First-principles data

## Mn2HfWO6 in P1
r2SCAN+U results
shear modulus: 52 GPa
elastic modulus: 142 GPa

## Sr2Sn2Te in R-3m
DFT-r2SCAN results
net magnetization: 0.00 μ_B/atom

## triclinic KSc3In3NO2F20 in No. 2
DFT-r2SCAN results
net magnetization: 0.00 μ_B/atom

## Ba2Bi2OSe4 in P21/m
DFT-r2SCAN results
formation energy: -1.47 eV per atom

## monoclinic Ba5Ru2O11 in No. 15
PBEsol+DMFT at 600 K results
share of a single magnetic ion species in the poorer gap edge's states by dynamical mean field theory (DMFT): 47 %

## tetragonal RhFe3Y2Ge4 in No. 115
DFT-PBEsol results
shear modulus: 71 GPa
elastic modulus: 184 GPa

## monoclinic CrZrMg2 in No. 12
DFT-r2SCAN results
mass density: 3.90 g cm⁻³
energy above the convex hull of competing phases: 203 meV atom⁻¹
cohesive energy (E_coh): 2.96 eV per atom
DOS at E_F: 0.38 per eV per atom

## orthorhombic BiCrMg2 in No. 63
r2SCAN+rVV10 results
mass density: 5.93 g cm⁻³
energy above the convex hull of competing phases: 70 meV atom⁻¹
cohesive energy (E_coh): 2.61 eV per atom
DOS at E_F: 0.20 per eV per atom

## monoclinic ZrThSe2S2 in No. 11
r2SCAN+rVV10 results
net magnetization: 0.00 μ_B/atom

## monoclinic SnMnO4 in No. 14
r2SCAN+U results
formation energy: -1.86 eV per atom

## tetragonal Pd2Fe4Ba3As6 in No. 139
DFT-r2SCAN results
V/N: 21.9 Å^3/atom

## tetragonal Co6B in No. 125
DFT-r2SCAN results
net magnetization: 1.43 μ_B/atom